{"formula": "reaction Al(hfac)(CH3)2* → Al(hfac)(CH3)* + CH3* on Al/Cu-terminated θ-CuAl2(101)", "case": "hfac: hexafluoroacetylacetonate", "xc": "RPBE//rev-vdW-DF2", "remark": "the barrier may be far too high, as the top wasn't joined to the reactant; no saddle, as the path falls straight to the products", "E_max of the proposed path vs. gas-phase reactant [eV]": 1.15}
{"formula": "bond-breaking step SiH4* → SiH3* + H* on chlorine-precovered rhodium (211), 5.6 Cl nm⁻²", "case": "surface cell area 1.07 nm²", "xc": "RPBE//rev-vdW-DF2", "remark": "any barrier to entering the layer is left out; no saddle, as the path falls straight to the products", "E_max of the proposed path vs. gas-phase reactant [eV]": 0.45}
{"formula": "the reaction Sc(Me-amd)Cp2* → Sc(Me-amd)(Cp)* + (Cp)* on Al/Sc-terminated Al3Sc(111) precovered with 6.9 H per nm²", "case": "2.03 nm² cell, Me-amd: N,N'-dimethylacetamidinate", "xc": "RPBE//rev-vdW-DF2", "remark": "the search may have missed a lower arrangement of the layer; the barrier may be far too high, as the top wasn't joined to the reactant; any barrier to entering the layer is left out; no saddle, as the path falls straight to the products", "E_max of the proposed path vs. gas-phase reactant [eV]": 1.59}
{"formula": "reaction Ir(C2H4)2(Cp)* → Ir(cyclo[CCHCHCHCH])(C2H4)2* + H* on Ir(211) precovered with 7.7 CO per nm²", "case": "surface cell area 1.82 nm²", "xc": "r2SCAN+rVV10//rev-vdW-DF2", "remark": "the same calculation in rev-vdW-DF2 missed its lab check on clean surfaces' barriers; the barrier may be far too high, as the top wasn't joined to the reactant; any barrier to entering the layer is left out; no saddle, as the path falls straight to the products", "E_max of the proposed path vs. gas-phase reactant [eV]": -1.17}
{"formula": "surface step Al(C2H5)3(ads) → Al(C2H5)2(ads) + C2H5(ads) on Al/Ir-terminated IrAl(110) with a preadsorbed CH2CHCH2 coverage of 2.9 nm⁻²", "case": "surface cell area 1.02 nm²", "xc": "rev-vdW-DF2", "remark": "this method missed its lab check on clean surfaces' barriers; the barrier may be too high, as the path starts above the reactants' lowest state; the layer rearranges into a higher form than its reference, and a lower one may exist; no saddle was found on the path", "E_max of the proposed path vs. gas-phase reactant [eV]": 0.02}
{"formula": "the reaction SiH3CH3* → CH3* + SiH3* on Si-terminated CoSi2(111) precovered with 9.9 Cl per nm²", "case": "1.12 nm² cell", "xc": "RPBE//rev-vdW-DF2", "remark": "the layer has a lower arrangement that the search missed; the surface itself rearranges; may include a further rebuilding of the surface; no saddle, and the path may rise further", "E_max of the proposed path vs. gas-phase reactant [eV]": 3.57}
{"formula": "bond-breaking step MoOF4* → MoF4* + O* on aluminum-precovered molybdenum (110), 14.3 Al nm⁻²", "case": "surface cell area 1.12 nm²", "xc": "rev-vdW-DF2", "remark": "this method missed its lab check on clean surfaces' barriers; the barrier may be far too high, as the path may not begin at the reactant's lowest pose; the barrier may be far too high, as the top wasn't joined to the reactant; no saddle, as the path falls straight to the products", "E_max of the proposed path vs. gas-phase reactant [eV]": -2.90}
{"formula": "dissociation of adsorbed Si2H6 into 2 SiH3* on Si-terminated NiSi2(111) precovered with 5.2 CH2CHCH2 nm⁻²", "case": "surface cell area 1.15 nm²", "xc": "RPBE//rev-vdW-DF2", "remark": "the layer has a lower arrangement that the search missed; the surface itself rearranges; counts from the reactant's rearranged layer; the search may have missed a lower arrangement of the layer; no saddle, and the path may rise further", "E_max of the proposed path vs. gas-phase reactant [eV]": 3.19}
{"formula": "the reaction Al(C2H5)3* → Al(C2H5)2* + C2H5* on Al-terminated RuAl(100) precovered with 1.9 PF3 per nm²", "case": "1.07 nm² cell", "xc": "r2SCAN+rVV10//rev-vdW-DF2", "remark": "the same calculation in rev-vdW-DF2 missed its lab check on clean surfaces' barriers; no saddle, and the path may rise further", "E_max of the proposed path vs. gas-phase reactant [eV]": -1.44}